Calculated properties

## heavily doped SiGe (F-43m) with 0.926% substitution of Ge by C ([C] = 2.2×10²⁰ cm⁻³), ordered alloy, periodic array of neutral dopants, at the undoped r2SCAN lattice, no spin-orbit coupling
TASK on r²SCAN geometries results
remark: not checked against measurements
change in VBM energy due to doping, with the host atom cores as reference: -0.007 eV
spectral weight P_Km(k) of the valence band edge state: 98 %
C-projected weight of the valence-band edge: 0.4 %
E_C(doped) − E_C(undoped) with the host cores aligned: -0.012 eV
unfolded spectral weight of the conduction band minimum: 97 %
CBM weight on C: 0.3 %

## post-reaction complex in the gas-phase reaction of Hf(CH3CH2NCH3)4 with SiH3OH to give Hf(CH3CH2NCH3)3(OSiH3) and CH3CH2NHCH3, singlet; second reactant: a molecular model of a lone silanol, in its smallest model; surface modeled: silica
r²SCAN-D4//ωB97X-D3(BJ) results
remark: not checked against measurements
enthalpy minus the summed enthalpies of the isolated reactants, all at 298 K: -153.5 kJ/mol

## bimolecular gas-phase insertion step SiH2 + MoCl5 → Mo(SiH2Cl)Cl4
CCSD(T)//ωB97X-D3(BJ) results
remark: the same calculation in ωB97M-V missed its lab check on transition metals' reaction enthalpies
enthalpy change of the reaction at 298 K: -285.4 kJ/mol

## Si dangling bond with three Si back-bonds near the SiO2/Si0.75Ge0.25(001) interface, the Si0.75Ge0.25 strained to Si, 0.8 Å into the Si0.75Ge0.25 from interface 2, total charge +1, reaction: Si-H + H on an anion → bare Si + H2
HISS results
remark: one path at one site in one model; the H2 is bound to the site; the same calculation in HSE06 missed its lab check
reverse reaction barrier: 0.32 eV